When Sn2Ge6Se6TeS (space group Imm2) is calculated with BEEF-vdW (remark: doubtful: the cell and its end members may not have kept one structure), the alloy formation enthalpy from the Amm2 parent compounds SnGe₃Se₃Te and SnGe₃Se₃S is 3.520 meV atom⁻¹.